We ran DFT-HSE06 on a (100) film of Cu8Al (about 8 Å thick ({110} on the underlying cubic axes), with Ag for the outermost Cu) and found that its electron work function is 4.09 eV.
When the (100) surface of SrAgCu in I-4m2 (8.5 Å film) is calculated with DFT-r2SCAN, the electron work function is 3.12 eV.
We ran DFT (LDA) on a sheet of HfSTe in P21/m (2 layers) (remark: doubtful) and found that its electron work function is 5.20 eV.
When a (11-20) slab of Nb2AuC (niobium gold carbide) in R3m, rhombohedral (4.7 Å thick) is calculated with DFT-PBEsol, the electron work function is 4.09 eV.
We ran DFT (LDA) on the (110) intermetallic Sc3RhNi2 surface in P4/mmm, tetragonal (4.4 Å thick) and found that its electron work function is 3.13 eV.
When a slab cut parallel to the (10-10) plane of intermetallic Nb2IrAl3 (~9 Å thick, indexed on the ordered crystal's axes, outermost Al replaced by Co) is calculated with HISS (remark: doubtful), the electron work function is 3.96 eV.
When the (100) La2SbTe3 surface in P4/nmm, tetragonal (11.1 Å thick) is calculated with DFT-HSE06, the electron work function is 4.82 eV.
We ran DFT-PBEsol on a slab cut parallel to the (001) plane of intermetallic PtCu2 (roughly 11 Å in thickness, outermost Cu sites occupied by Ni) and found that its electron work function is 5.49 eV.
We ran DFT-PBEsol on a (11-20) slab of PtB (platinum monoboride) in P-3m1, trigonal (9.2 Å thick) and found that its electron work function is 5.22 eV.
We ran DFT-PBEsol on the (010) surface of LiInF3 in P-1 (9.5 Å film) and found that its electron work function is 5.53 eV.
We ran DFT-PBEsol on a (10-10) slab of RbKNaSb (rubidium potassium sodium antimonide) in P-3m1, trigonal (14.6 Å thick) and found that its electron work function is 2.44 eV.
When a sheet of FeCoTe4 in P2/m (2 layers) is calculated with DFT-r2SCAN, the electron work function is 4.88 eV.